Computed values

We ran DFT (PBEsol) on InNbO4 (P2/c) and found that its directionally averaged hole effective mass (harmonic mean) is 1.943 m₀ and its 50th-percentile optical transition energy is 6.572 eV.